Simulation summary

formula	case	method	remark	result
Co native oxide surface model: wurtzite CoO(0001), 5.7 OH/nm², all bridging	MoO2Cl2 adsorbed on a full inhibitor layer of acetic acid (bound by AcOH + OH* → C2H3O2* + H2O; 5.7 per nm²), less one molecule per cell,, 1.40 nm² supercell	transition-state theory on HSE06-D3(BJ)//r2SCAN+rVV10	not checked against measurements; with estimated vibrations	molecular desorption activation energy from the local Arrhenius slope at 400 °C 1.78 eV; log10 k_des (k_des in s⁻¹) for desorption of the intact molecule at 250 °C 0.1; log10 k_des (k_des in s⁻¹) for desorption of the intact molecule at 400 °C 4.0; log10 k_des (k_des in s⁻¹) for desorption of the intact molecule at 550 °C 6.4
wurtzite AlN with Sc on 50% of the cation sites	(0001) film at +1% biaxial strain, one quasi-random Al24Sc24N48 cell, single domain	DFT-r2SCAN	not checked against measurements	C11 281 GPa; C12 160 GPa; C13 136 GPa; C33 119 GPa; C44 123 GPa
single N-for-O substitution in amorphous-phase InGaZnO₄	O site originally coordinated by two Ga (1.88, 1.96 Å), Zn (2.08 Å) and In (2.28 Å), EF at the CBM, referenced to ½N₂ and ½O₂	DFT-r2SCAN	a learned potential made the glass; not checked against measurements, and a related check on crystals missed; a single hole may be bound too weakly; one site in one model	defect formation energy, q = 0 4.72 eV
Rh(CH₂CHCH₂)(a) → Rh(a) + CH₂CHCH₂(a) step on the Rh(111) slab with a pre-existing O adlayer of 11.9 atoms per nm²	surface cell area 1.01 nm²	optB88-vdW//rev-vdW-DF2	this method puts whole depositions too far uphill; the layer rearranges into a higher form than its reference, and a lower one may exist	reaction energy at infinite separation of the adsorbed species 0.75 eV
[Cd(C₃H₄N₂)(OH)(H₂O)₄]⁺ cation in water	octahedral, singlet, ligand bound by 1 ring N, protonated at ring N; ligand, in any protonation state: imidazole	ωB97M-V/SMD//B3LYP-D4 with no outer waters	-	intrinsic atomic orbital (IAO) charge of the Cd atom 1.54 e; intrinsic atomic orbital charge on the imidazole ligand 0.13 e; q_IAO(OH ligand) -0.82 e; mean q_IAO per H₂O ligand 0.04 e; charge of the most positive hydrogen atom in the intrinsic atomic orbital basis 0.425 e
F_O in amorphous In-Ga-Zn-O (In:Ga:Zn = 5:1:6)	on a threefold O site with In neighbors at 2.14, 2.20 and 2.21 Å in the pristine host, Fermi energy at the conduction band edge, with respect to ½F₂ and ½O₂	DFT-HSE06	a learned potential made the glass; not checked against measurements; one site in one model; includes a lasting rearrangement of the glass	defect formation energy, q = -1 -0.07 eV
gas-phase dissociative electron attachment e⁻ + InMe(hfac) → InMe + hfac⁻	hfac: hexafluoroacetylacetonato	PBE0-D3(BJ)//ωB97X-D3(BJ)	not checked against measurements	thermochemical threshold Eth(0 K) -1.26 eV
cleavage of the Si–C bond in SiF₃-CH(SiH₃)₂ (model cluster for SiC or SiCO) by aqueous OH⁻	microsolvated by 3 extra waters, 1 mol/L etchant, associative route	r2SCAN-D4/SMD//B3LYP-D4	this method missed its lab check; in ωB97M-V/SMD it lies below a neighboring minimum, so is no barrier from that side	free energy of the third transition state (4 hydrogen transfers) relative to the isolated reactants at 25 °C 25.2 kJ/mol